DFT results

We ran LDA on perovskite SrTiO₃:Zr (1 Zr_Ti per 4 f.u.) (unstressed) (remark: not checked against measurements) and found that its energy of formation from the perovskites, 0.75 SrTiO₃ + 0.25 SrZrO₃ is 65.8 meV per formula unit.